Simulation summary

| compound | symmetry | functional | N$_V$ (300 K) [cm⁻³] | splitting between the top valence band and the next same-spin band [eV] | absolute VBM↑–VBM↓ separation [eV] |
|---|---|---|---|---|---|
| Eu2Mg3H10 | C2/m | r²SCAN | 2.2e+20 | 0.00 | 2.49 |